DFT results

the surface reaction MoO2Br2* + Al* ⟶ MoO2Br* + AlBr* on the Mo(111) slab was studied in RPBE//rev-vdW-DF2 (remark: this method puts whole depositions too far uphill), where its ΔEr (each adsorbed species calculated separately) equals -0.31 eV.
Within HSE06 on r2SCAN geometries, a Zn atom (bonded to 5 O; 2.67 Å from the defect) at interstitial H (charge -1; as a hydroxyl; nearest metals Zn at 2.3 Å, Zn at 2.5 Å, Zn at 2.7 Å, In at 2.7 Å and In at 2.8 Å) in amorphous 4:2:3 indium-gallium-zinc oxide (remark: such values missed their lab check; a learned potential made the glass; it may ionize in a larger cell; metals trap two of the electrons, and in HSE06 such forms are almost never as stable as charge +1) is found to have a ⁶⁷Zn quadrupolar coupling constant C_Q of 7.3 MHz.
Within r2SCAN+rVV10, a (100) slab in vacuum with 5 cation layers cleaved from bulk θ-Al2O3 (space group C2/m) (indices defined for lattice constants 11.8, 2.9, 5.6 Å, nothing adsorbed) (remark: the same calculation in HSE06 missed its lab check; the k-mesh can miss a band edge) is found to have a bulk-referenced ionization potential on the side with the higher vacuum level of 9.66 eV and an IE from the bulk valence band edge (lower-E_vac face) of 7.04 eV.
Ni(CH2CHCH2)(CH2CHCH)* → Ni(CH2CHCH2)* + CH2CHCH* on Ni/Si-terminated NiSi(111) was studied in RPBE//rev-vdW-DF2 (remark: this method puts whole depositions too far uphill), where its ΔEr (each adsorbed species calculated separately) equals -0.57 eV.
Within DFT-PBEsol, an ordered alloy with Ca on 1 of 8 Al sites in AlN (P63mc) (wurtzite structure, neutral Al7CaN8 cell of symmetry Cm, in shear on (10-10) along [-12-10], other stresses relaxed) (remark: the structure may change to another form before the highest stress; the cell distorts with no load, and only one orientation of that was followed) is found to have a true stress in shear at 14.4% strain of 8.78 GPa, a true stress in shear at 14.9% strain of 8.93 GPa, a true stress in shear at 15.8% strain of 9.23 GPa, a true stress in shear at 17.5% strain of 9.69 GPa, a true stress in shear at 20.2% strain of 10.1 GPa and a true stress in shear at 21% strain of 10.1 GPa.
Al(CH3)Br(a) → AlBr(a) + CH3(a) on the tungsten (110) surface was studied in harmonic transition-state theory on RPBE//rev-vdW-DF2 (remark: a bond is so stretched that an adsorbate may be little more than its pieces; the barrier may be far too high, as the path may not begin at the reactant's lowest pose; no saddle, as the path falls straight to the products), where its log10 kf(200 °C) in s⁻¹ equals 7.8, its log10 kf(300 °C) in s⁻¹ equals 8.4 and its log10 kf(400 °C) in s⁻¹ equals 8.9.
Within transition-state theory on rev-vdW-DF2//r2SCAN+rVV10, the reaction C6H18NSi2* + H2 → SiMe3(NHSiMe3) + H* at a full inhibitor layer of hexamethyldisilazane (bound by SiMe3(NHSiMe3) → Si2C6H18N* + ½ H2; 1.7 per nm²) on bare TiN(100) slab (surface cell area 1.78 nm², p = 10 Pa) (remark: r2SCAN+rVV10 missed its lab check on layers' densities and losses) is found to have an Arrhenius Ea of the reaction from the adsorbed state at 250 °C of 0.44 eV, a log k (base 10, k in s⁻¹) for the surface reaction from the adsorbed state at 250 °C of 5.2, a common logarithm of the rate coefficient for the reverse process (per second) at 250 °C of 8.7, an activation energy from the local Arrhenius slope for gaseous product desorption at 250 °C of 1.20 eV, a log10 of the desorption rate constant of the gaseous product in s⁻¹ at 250 °C of 9.1 and a log10 of the reaction probability at 250 °C of -6.5.
A complex of a hydrogen interstitial defect and an indium substitutional on hafnium in monoclinic HfO2 (charge 0, C1 symmetry, atom: the defect's H, with 1 O and 1 Hf as neighbours) was studied in DFT-r2SCAN, where its on-site force constant along the stiffest axis (all other atoms fixed) equals 44.7 eV/Å², its self-force constant along the middle principal axis with the rest of the lattice frozen equals 3.05 eV/Å², its smallest eigenvalue of the on-site force-constant matrix with all other atoms held fixed equals 2.00 eV/Å² and its harmonic zero-point energy difference (H minus D) equals 90 meV.
Within ωB97X-D3(BJ), gaseous Ru(CO)2(CNMe) (name: dicarbonyl(methyl isocyanide)ruthenium) is found to have a stockholder (Hirshfeld) charge on Ru of 0.12 e, an algebraically smallest Hirshfeld charge of an individual carbon monoxide ligand of -0.16 e, a maximum Hirshfeld partial charge among the CO ligands of -0.10 e and a Hirshfeld charge on the methyl isocyanide ligand of 0.14 e.
Li single atom + V_S(top) in free-standing 1H-WS2 monolayer was studied in HSE06+rVV10 on r2SCAN+rVV10 geometries (remark: the same calculation in r2SCAN+rVV10 missed its lab check; the path crosses beside the opening), where its transition-state energy relative to the isolated atom, for passage through the sheet equals 2.83 eV and its energy relative to an adatom on the pristine sheet at the transition state for passing through equals 4.25 eV.
The etch step (*O)2SiF2 + MeOH(g) → (*O)SiF2(OCH3) + *OH (MeOH breaking the Si-O back bond) on SiO2(0001) (α-quartz, 9.7 geminal SiOH/nm²) (1.44 nm² supercell) was studied in HSE06-D3(BJ)//r2SCAN+rVV10 (remark: not checked against measurements), where its E_ads of the reactant (negative if bound) equals -0.77 eV and its ΔE_rxn from isolated reactants to product equals -0.18 eV.
the reaction Ru(dmbd)(CO)3(g) + 2 CH3CH(CH3)OH(g) → Ru(s) + 2 CH3C(CH3)O(g) + 2 CH3CCH(g) + 3 HCHO(g) (dmbd: 2,3-dimethylbutadiene) was studied in ωB97M(2) with measured sublimation enthalpies (remark: the same calculation in ωB97M-V missed its lab check), where its enthalpy of reaction at 298 K equals 6.97 eV.